When a (10-14)-oriented surface of corundum-type V2O3 [No. 167] is calculated with DFT-r2SCAN, the surface energy is 1.57 J/m². We ran DFT-r2SCAN on a (100)-oriented surface of MoOF3 [No. 14] and found that its surface energy is 0.04 J/m². When CaScPd2 [P4/mmm] is calculated with DFT-r2SCAN, the resistivity at 300 K of a square wire 8 nm wide in r2SCAN, with any correction for spin-orbit coupling is 14.5 μΩ cm, the Drude lifetime of the electrons at 300 K is 17.0 fs, the phonon-limited resistivity at 77 K by Ziman's formula in r2SCAN, with any correction for spin-orbit coupling is 1.78 μΩ cm, the plasma energy in r2SCAN is 5.62 eV, the rise of the phonon-limited resistivity with temperature at 300 K in r2SCAN, with any correction for spin-orbit coupling is 0.350 % per K and the ratio of the highest to the lowest resistivity by direction in r2SCAN, with any correction for spin-orbit coupling is 1.04. We ran r2SCAN+rVV10 on BiSn2Ga [No. 160] and found that its bulk modulus is 45 GPa.